First-principles data

crystal; space group; experiment; theory; refractive index n (λ → ∞); high-frequency dielectric constant ε∞; n at 589 nm; double refraction at long wavelengths; birefringence at 589 nm; Abbe number (νd)
19H-SiC; P3m1; "SiC (3C, F-43m): electronic permittivity = 6.38 (298 K); SiC (hexagonal, P63mc): refractive index = 2.7 (visible light); SiC (phase not stated): size of the birefringence = 0.043 (single crystal, at 589 nm)"; r2SCAN shifted to the HSE06 gap; 2.50; 6.25; 2.57; 0.039; 0.046; 31